Computed values

Hf(NMe2)4 adsorbed on bare CoSi2(111), ending in a Si-Co-Si trilayer, molecularly adsorbed at 0.91 per nm² by vdW-DF2 → length of the shortest adsorbate-to-surface N-Si bond 1.92 Å
SiFN(CH3)2 adsorbed on Si-terminated tetragonal WSi2(112) by rev-vdW-DF2 → d(N_ads–Si_surf), shortest 1.97 Å, d_min(Si_ads-Si_surf) 2.30 Å, d(Si_ads–W_surf), shortest 2.44 Å, d(C–N) in the adsorbate 1.49 Å, d(N–Si) in the adsorbate 1.87 Å, d(Si–F) in the adsorbate 1.62 Å
SiClN(CH₃)₂/C49-TiSi₂(021) (Si-terminated, a < c < b) by rev-vdW-DF2 → d(N_ads–Si_surf), shortest 2.00 Å, d_min(Si_ads-Si_surf) 2.37 Å, d(Si_ads–Ti_surf), shortest 2.52 Å, d_max(C-N) within the adsorbate 1.49 Å, d(N–Si) in the adsorbate 1.88 Å, d(Si–Cl) in the adsorbate 2.10 Å
SiH2(NHtBu)2 adsorbed on bare Si(100), with buckled dimers (p(2×2)), molecularly adsorbed at 0.42 per nm² by r²SCAN+rVV10 (remark: at best metastable, as a reacted form is lower in r2SCAN+rVV10) → length of the shortest adsorbate-to-surface N-Si bond 1.96 Å, largest change in Si-N bond length on adsorption 0.152 Å, largest change in C-N bond length on adsorption 0.081 Å, largest change in N-H bond length on adsorption 0.023 Å